Calculations on Ru5Co [P-3m1] with r2SCAN-L yield a density of states within about 0.4 eV of the Fermi level of 0.920 states/eV per atom, a spin polarisation near the Fermi level of -6.06 % and a largest spin moment on one atom of 1.295 μB.

With DFT-PBEsol, we obtain for tetragonal Ba₂O₆ScSn [P4/mmm] a density of states within about 0.4 eV of the Fermi level of 0.710 states/eV per atom.

Calculations on v_Se× (site 4 of 7) in trigonal NbSe₇TeW₃ [P3m1] (48-atom simulation cell) with optB86b-vdW yield a density of states within about 0.4 eV of the Fermi level of 0.174 states/eV per atom.

Calculations on a neutral Ga vacancy (next to 5 Ga, 2 La and 5 Zn) in LaZn5Ga7 [C2] (26-atom cell) with DFT (LDA) yield a density of states within about 0.4 eV of the Fermi level of 0.340 states/eV per atom.

With r2SCAN+SOC, we obtain for monoclinic AlCu₂S₃ [Cc] a density of states within about 0.4 eV of the Fermi level of 0.509 states/eV per atom.

With DFT (LDA), we obtain for monoclinic As₂W [C2/m] a density of states within about 0.4 eV of the Fermi level of 0.408 states/eV per atom.

Calculations on Ru_Ta in monoclinic PdS₆Ta₂ [C2/m] (1-in-6 replacement) with rVV10 yield a density of states within about 0.4 eV of the Fermi level of 0.209 states/eV per atom.

With r2SCAN+SOC, we obtain for As_Sb (3-fold site) in kagome metal KSb₅V₃ (1-in-15 replacement) a density of states within about 0.4 eV of the Fermi level of 0.559 states/eV per atom.

Calculations on Zr2NiGeSi [C2/m] with DFT-r2SCAN yield a density of states within about 0.4 eV of the Fermi level of 0.510 states/eV per atom, a shear modulus (Hill average) of 72.42 GPa, a Young's modulus (Hill average) of 188.3 GPa, a Poisson's ratio (Hill average) of 0.300, a longitudinal speed of sound in a polycrystal of 6.048 km/s and a transverse speed of sound in a polycrystal of 3.233 km/s.

Calculations on hexagonal Ti [P6/mmm] with LAK yield a density of states within about 0.4 eV of the Fermi level of 1.004 states/eV per atom.

Calculations on Nb_Hf in orthorhombic HfN₂Zr₃ [Cmmm] (1-in-4 replacement) with DFT-HSE06 yield a density of states within about 0.4 eV of the Fermi level of 0.337 states/eV per atom.

With DFT-HSE06, we obtain for Re_Si in hexagonal Si₃Ti₅ [P6₃/mcm] (1-in-12 replacement) a density of states within about 0.4 eV of the Fermi level of 0.480 states/eV per atom.

With optPBE-vdW, we obtain for v_Cu× in tetragonal Cu₂MgRh [P4/mmm] (32-atom simulation cell) a density of states within about 0.4 eV of the Fermi level of 0.535 states/eV per atom.

Calculations on Cu_Ag in orthorhombic AgMnS₄Ti [Imma] (1-in-4 replacement) with vdW-DF2 yield a density of states within about 0.4 eV of the Fermi level of 0.599 states/eV per atom, a net spin moment of the cell of 0.005 μB and a largest spin moment on one atom of 2.597 μB.

Calculations on Mo_Zr× in cubic MoRhZr₂ [Fm3̄m] (32-atom simulation cell) with DFT-r2SCAN (remark: doubtful) yield a density of states within about 0.4 eV of the Fermi level of 0.649 states/eV per atom.

Calculations on a neutral Au vacancy (next to 8 Ag and 4 Sn) in Au3Ag4Sn2 [C2/m] (36-atom cell) with DFT-r2SCAN yield a density of states within about 0.4 eV of the Fermi level of 0.304 states/eV per atom.

With optPBE-vdW, we obtain for cubic Mo₃Ni [Pm3̄n] a density of states within about 0.4 eV of the Fermi level of 1.087 states/eV per atom.

Calculations on orthorhombic RhTi₃ [Cmcm] with DFT-r2SCAN yield a density of states within about 0.4 eV of the Fermi level of 0.913 states/eV per atom.

With DFT-PBEsol, we obtain for Cᵢ× in trigonal C₃N₃Ti₄V₂ [P3m1] (48-atom simulation cell) a density of states within about 0.4 eV of the Fermi level of 0.410 states/eV per atom.

With DFT-PBEsol, we obtain for a neutral He interstitial in MgLaCu2Ga2 [C2/m] (24-atom cell) (remark: doubtful: it relaxed to a cell whose proportions differ from the given one's by over 8%) a density of states within about 0.4 eV of the Fermi level of 0.498 states/eV per atom.

Calculations on Al_Pt in monoclinic B₂CaPdPt₆Sr₂ [C2/m] (1-in-18 replacement) with DFT-PBEsol yield a density of states within about 0.4 eV of the Fermi level of 0.309 states/eV per atom.

Calculations on v_Mg× in tetragonal Al₃MgRh₄ [P4/mmm] (32-atom simulation cell) with v2-sregTM yield a density of states within about 0.4 eV of the Fermi level of 0.267 states/eV per atom.

With DFT-HSE06, we obtain for v_Au× (site 2 of 5) in tetragonal Au₇Sr₂Zn [P4̄m2] (30-atom simulation cell) a density of states within about 0.4 eV of the Fermi level of 0.321 states/eV per atom.

Calculations on Bi_Si (6-fold site) in hexagonal Ir₆ScSi₄ [P6̄m2] (1-in-12 replacement) with DFT-HSE06 yield a density of states within about 0.4 eV of the Fermi level of 0.228 states/eV per atom.